Simulation summary

ErMg (110)/Cu2ZnGeS4 (103) junction, coincidence cell 3 by r2SCAN+rVV10 (remark: this method failed a lab check: work of separation) => work of separation (WoS) 2.66 J m-2